Computed values

Sr3BaSi4O12 [C2, no. 5] by r2SCAN => net magnetization 0.00 μ_B/atom
V2NbO6 [Amm2, no. 38] by r²SCAN+U => net magnetization 0.33 μ_B/atom
Ni2LiO4 [Imma, no. 74] by r²SCAN+U => net magnetization 0.14 μ_B/atom
rock-salt lead polonide by r²SCAN+rVV10 => net magnetization 0.00 μ_B/atom
ZnBa2O3 [C2/c, no. 15] by r2SCAN => net magnetization 0.00 μ_B/atom
SnAuCu [I4/mmm, no. 139] by r²SCAN+rVV10 => net magnetization 0.00 μ_B/atom
Sc5As4Te [P6_3/mmc, no. 194] by r2SCAN => net magnetization 0.00 μ_B/atom
InAuZr [F-43m, no. 216] by r2SCAN => net magnetization 0.00 μ_B/atom